A surface Ru atom (bonded to H and 9 Ru; level with the adsorbate-free surface's top heavy atom) beside reacted RuCpEt(CO)2 (split into C8H10ORu (on Ru) and CO (on Ru)) on bare Ru(0001) slab (coverage 0.99 per nm²) was studied in r2SCAN ΔSCF on r2SCAN+rVV10 geometries (remark: its lab check passed, but had no case like this; other products may be lower), where its binding energy Eb of the ruthenium 3d5/2 level with respect to the Fermi energy after calibration to one experimental line equals 279.69 eV, its Ru 3d5/2 binding energy shift relative to the substrate peak equals -0.31 eV, its initial-state term of ΔEB(Ru 3d5/2) relative to the substrate line equals -0.26 eV and its Ru 3d5/2 core-level shift from the substrate line (final-state part only) equals -0.05 eV.